Simulation summary

According to r2SCAN, Ba3HfTi2O9 (Pmm2, no. 25) (under uniaxial strain of -0.8% in the [010] direction) has a distance from oxygen to the furthest atom in its first coordination sphere of 2.092 Å and a mean lateral strain ε_lat of 0.242 %.
According to RPBE, Zn5SSe3Te (Imm2, no. 44) (biaxially strained by +1.6% in the (001) plane) has an energy relative to the unstrained structure of 2.496 meV per atom and a mean biaxial stress (tension positive) of 0.934 GPa.
According to PBE, Fe3CoNi2 (Pmmm, no. 47) (at p = 2.5 GPa) has a unit cell dimension a of 2.506 Å, a lattice constant b of 3.534 Å, a unit-cell edge length c of 7.579 Å, a crystal density of 8.507 g/cm3, an avg. NN distance r_NN of 2.506 Å and a shortest center-to-vertex distance in the Co coordination polyhedron of 2.506 Å.
At the PBE+U level, Ca4AuMnO6 (Cmcm, no. 63) shows a unit cell dimension a of 12.24 Å, a lattice constant b of 5.267 Å and a unit-cell edge length c of 10.59 Å.